Calculated properties

HSE06 on r2SCAN+rVV10 geometries gives an unsupported (100) nanosheet comprising 7 cationic layers of antipolar Pbca-Hf0.5Zr0.5O2 (indexed on a 10.0 × 5.2 × 5.1 Å cell, Hf and Zr in alternate planes, bare) (remark: not checked against measurements; the k-mesh can miss a band edge) an electron affinity (EA) from the bulk conduction band minimum, higher-vacuum-level face of 3.05 eV and an electron affinity from the bulk CBM at the surface with the lower vacuum level of 2.91 eV.
one-shot HSE06 on r2SCAN+rVV10 orbitals and geometries predicts that a free-standing (010) slab of polar orthorhombic (Pca21) ZrO2 with 6 cation layers (polar axis c, at +1.5% biaxial strain, bare) (remark: not checked against measurements; it may have no barrier to the lower form; only metastable; the k-mesh can miss a band edge) has an electron affinity measured from the bulk EC to the mean of the two surface vacuum levels of 3.00 eV.
one-shot HSE06 on r2SCAN+rVV10 orbitals and geometries gives a substrate-free HfO2 film 4 cation layers thick, cut parallel to the (001) plane of the non-polar Pbcn crystal (indexed on a 4.9 × 5.7 × 5.2 Å cell, bare) (remark: not checked against measurements; the k-mesh can miss a band edge) an electron affinity measured from the bulk EC to the mean of the two surface vacuum levels of 1.85 eV.